Simulation summary

Compound; Symmetry; System; Method; Remark; Mean nearest-neighbour (NN) spacing [Å]; Height difference between the highest and lowest nuclei in the film [Å]; Shortest nearest-neighbor distance [Å]
Co2PtSi2; P4/mbm; (100) surface, 16.5 Å film; r2SCAN meta-GGA; doubtful: a missing or small moment may come from starting with too little spin, or none; 2.348; 15.09; 2.260